Task: estimate the r2SCAN+rVV10 result for P21/c monoclinic Hf0.5Zr0.5O2 with 6.25% La and 3.12% Ge cation-site substitution and 1.56% compensating O-site vacancies (stress-free, one quasi-random Zr15Hf14La2GeO63 cell).
Answer: density 7.703 g cm⁻³ and effective infrared-active mode frequency 328 cm^-1

Q: What does rev-vdW-DF2 give for solid Au(C11H20N2)(Me) (C11H20N2 has SMILES CC(C)(C)n1[c-][n+](C(C)(C)C)cc1) (molecular crystal, space group P21/c, 8 formula units per primitive cell)?
A: The density is 1.947 g cm⁻³ and the lattice parameter along the unique axis is 9.910 Å.